Calculated properties

Formula	System	Method	Remark	Charge state stable throughout the bandgap of 4H-SiC [e]
O vacancy near the SiO₂/4H-SiC(11-20) interface	0.6 Å into the amorphous SiO2 from interface 1	TASK	one site in one model; shallow levels aren't counted	0.00